{"compound": "HoFe₂Si₂", "space_group": "I4/mmm", "method": "r²SCAN", "nearest neighbours (Si–Si) [Å]": 2.37, "nearest neighbours (Fe–Si) [Å]": 2.39, "nearest neighbours (Ho–Si) [Å]": 2.96}
{"compound": "YInGa₂Br₆", "space_group": "R3", "method": "r²SCAN+rVV10", "nearest neighbours (Y–Br) [Å]": 2.78, "nearest neighbours (Ga–Br) [Å]": 3.04, "nearest neighbours (In–Br) [Å]": 3.20}
{"compound": "Ba₂In₂Ga", "space_group": "C2/m", "method": "r²SCAN", "nearest neighbours (In–Ga) [Å]": 2.70, "nearest neighbours (Ba–Ga) [Å]": 3.53, "nearest neighbours (Ba–In) [Å]": 3.56}
{"compound": "Yb₂FeAl₃", "space_group": "R3̄m", "method": "r²SCAN", "nearest neighbours (Fe–Al) [Å]": 2.68, "nearest neighbours (Yb–Al) [Å]": 3.14}
{"compound": "CaMgS₂", "space_group": "P4/mmm", "method": "r²SCAN", "nearest neighbours (Ca–S) [Å]": 2.74, "nearest neighbours (Mg–S) [Å]": 2.74}
{"compound": "Mo₂O₂(PO₄)(P₂O₇)", "space_group": "C2/c", "method": "r²SCAN+U", "nearest neighbours (P–O) [Å]": 1.48, "nearest neighbours (Mo–O) [Å]": 1.66}
{"compound": "Rb2CoCl4", "space_group": "Pnma", "method": "r²SCAN+U+rVV10", "nearest neighbours (Co–Cl) [Å]": 2.26, "nearest neighbours (Rb–Cl) [Å]": 3.26}
{"compound": "Bi₂MoO₆", "space_group": "P4₂/mnm", "method": "r²SCAN", "nearest neighbours (Mo–O) [Å]": 1.92, "nearest neighbours (Bi–O) [Å]": 2.28}
{"compound": "K₂TeOF₄", "space_group": "Cmcm", "method": "r²SCAN", "nearest neighbours (Te–O) [Å]": 1.79, "nearest neighbours (Te–F) [Å]": 2.08, "nearest neighbours (K–F) [Å]": 2.58}
{"compound": "Cs₄NpBr₇", "space_group": "C2/m", "method": "r²SCAN+U", "nearest neighbours (Np–Br) [Å]": 2.86, "nearest neighbours (Cs–Br) [Å]": 3.53}
{"compound": "Sc₄ON₃", "space_group": "Pm3̄m", "method": "r²SCAN", "nearest neighbours (Sc–N) [Å]": 2.24, "nearest neighbours (Sc–O) [Å]": 2.24}
{"compound": "MgNiCuGa", "space_group": "F4̄3m", "method": "r²SCAN", "nearest neighbours (Mg–Cu) [Å]": 2.57, "nearest neighbours (Mg–Ni) [Å]": 2.57, "nearest neighbours (Ni–Ga) [Å]": 2.57}